| compound | symmetry | method | refractive index at 589 nm (perpendicular to the bc plane) | refractive index at 589 nm (along c) | refractive index at 589 nm (along b) |
|---|---|---|---|---|---|
| BeNa2PH | P2_1/m, No. 11 | r2SCAN shifted to the HSE06 gap | 2.32 | 2.70 | 2.91 |